First-principles data

When the lead diffusion step along Si(2+)-O-Si(4+) at a rough SiO₂-on-Si(001) interface (across 15, Si-O-Si angle 142 degrees) is calculated with HSE06, the site energy difference (final site minus initial site) is 0.521 eV and the E_mig is 0.521 eV.
We ran HSE06+SOC on the In-doped a-Ti₀.₅₀(Si,Ge)0.50/Si₀.₅Ge₀.₅ contact stack (wide sample 4, dopant occupying Ge site 11 in the film, next to 4 Ti, 2 Ge and 1 Si) and found that its E_seg relative to the bulk is -1.01 eV and its electron Schottky barrier shift ΔφBn is 0.0204 eV.
We ran PET-MAD (a learned potential) on a (10-12) ruthenium grain boundary with the atoms at its large-volume site and its small-volume site removed and found that its segregation energy per defect is -2.26 eV, its grain boundary energy is 0.737 J m⁻² and its excess volume ΔV/A is 0.0836 angstrom.
We ran the mean of r2SCAN and BEEF-vdW on oxygen adsorbed on Ag(111) and found that its energy of adsorption of oxygen at 1/4 ML surface coverage is -0.35 eV, its differential O chemisorption energy (1/4 → 1/2 ML) is 0.601 eV, its differential Ead of O (θ from 1/2 to 1 ML) is 1.60 eV, its change in work function at a coverage of 1/4 monolayer is 1.2 eV, its ω⊥ of adsorbed O at θ = 1/4 ML is 373 1/cm and its energy change ΔE for reversing the order of the top two layers beneath an oxygen adlayer is 0.00 eV/atom.